## regular O atom (as a self-trapping site) near the interface of SiO2 on the polar faces of 4H-SiC, in a-SiO2 0.9 Å from interface 1, the Si-face 4H-SiC(0001)/a-SiO2 interface, site bound to 2 Si
HSE06 results
remark: one site in one model
net spin moment (charge state 0): 0.00 μB